formula & system & theory & remark & result \\
\hline
a-SiO2 with a surface OH coverage of 4.1 per nm² & (1,3-cyclohexadiene)(p-cymene)ruthenium adsorbed on a full inhibitor layer of acetic acid (bound by AcOH + OH* → C2H3O2* + H2O; 3.4 per nm²), A = 1.45 nm², P = 10 Pa & transition-state theory on rev-vdW-DF2//r2SCAN+rVV10 & not checked against measurements; one patch of a glass that a learned potential made; the slab has a lower form; with estimated vibrations & log10(θ) at adsorption-desorption equilibrium for the intact molecule, 250 °C, reactions ignored -8.6 \\
a-HfO2 with a surface OH coverage of 6.7 per nm² & (cyclopentadienyl)tris(dimethylamido)hafnium adsorbed on a full inhibitor layer of methanesulfonic acid (bound by MeSO3H + OH* → CH3SO3* + H2O; 4.2 per nm²), less one molecule per cell,, A = 1.19 nm², P = 10 Pa & transition-state theory on HSE06-D3(BJ)//r2SCAN+rVV10 & not checked against measurements; one patch of a glass that a learned potential made; the reference layer relaxed to a lower form; with estimated vibrations & log10(θ) at adsorption-desorption equilibrium for the intact molecule, 250 °C, reactions ignored -6.0 \\
clean Ru(0001) & tricarbonyl(trimethylenemethane)ruthenium adsorbed on a full inhibitor layer of ethanol (bound by EtOH → C2H5O* + ½ H2; 5.7 per nm²), A = 1.57 nm², P = 10 Pa & transition-state theory on optB88-vdW//r2SCAN+rVV10 & not checked against measurements; it binds more strongly between the inhibitors; rates may be too high at low temperature; with estimated vibrations & log10(θ) at adsorption-desorption equilibrium for the intact molecule, 250 °C, reactions ignored -9.0 \\
amorphous Al2O3 with 7.2 OH per nm² & trimethylamine adsorbed, 1.11 nm² cell, gas at 10 Pa & transition-state theory on r2SCAN+rVV10 & not checked against measurements; one patch of a glass that a learned potential made; the slab has a lower form & log10(θ) at adsorption-desorption equilibrium for the intact molecule, 250 °C, reactions ignored -0.9 \\
a-Si3N4 slab terminated by NH2 (4.3 nm⁻²) and NH (4.3 nm⁻²) & MoO2Cl2 adsorbed on a full inhibitor layer of 2,2,6,6-tetramethyl-3,5-heptanedione (enol) (bound by Hthd + NH2* → C11H19O2* + NH3; 1.7 per nm²), less one molecule per cell,, A = 1.16 nm², P = 10 Pa & transition-state theory on r2SCAN+rVV10 & not checked against measurements; one patch of a glass that a learned potential made; the reference layer relaxed to a lower form; the slab has a lower form; with estimated vibrations & log10(θ) at adsorption-desorption equilibrium for the intact molecule, 400 °C, reactions ignored -5.0 \\
clean W(110) & MoCl5 adsorbed on a full inhibitor layer of C6H6 (bound by C6H6 → C6H5* + ½ H2; 2.7 per nm²), less one molecule per cell,, A = 1.48 nm², P = 10 Pa & transition-state theory on rev-vdW-DF2//r2SCAN+rVV10 & not checked against measurements; its electronic state is in doubt; with estimated vibrations & log10(θ) at adsorption-desorption equilibrium for the intact molecule, 400 °C, reactions ignored 0.0 \\
clean Mo(110) & H2 adsorbed on a full inhibitor layer of benzaldehyde (bound by benzaldehyde → C7H5O* + ½ H2; 2.0 per nm²), A = 1.54 nm², P = 10 Pa & transition-state theory on r2SCAN+rVV10 & this method missed its lab check on layers' densities and losses & log10(θ) at adsorption-desorption equilibrium for the intact molecule, 250 °C, reactions ignored -7.1 \\
clean Cu(111) & pentakis(dimethylamido)tantalum adsorbed on a full inhibitor layer of acetylacetone (enol) (bound by Hacac → C5H7O2* + ½ H2; 2.7 per nm²), A = 1.48 nm², P = 10 Pa & transition-state theory on r2SCAN+rVV10 & not checked against measurements; with estimated vibrations & log10(θ) at adsorption-desorption equilibrium for the intact molecule, 250 °C, reactions ignored -10.1 \\
clean TiN(100) & (1-ethyl-1,4-cyclohexadiene)(ethylbenzene)ruthenium adsorbed on a full inhibitor layer of aniline (bound by aniline → C6H6N* + ½ H2; 4.5 per nm²), less one molecule per cell,, A = 1.78 nm², P = 10 Pa & transition-state theory on optB88-vdW//r2SCAN+rVV10 & not checked against measurements; its electronic state is in doubt; with estimated vibrations & log10(θ) at adsorption-desorption equilibrium for the intact molecule, 250 °C, reactions ignored -5.4 \\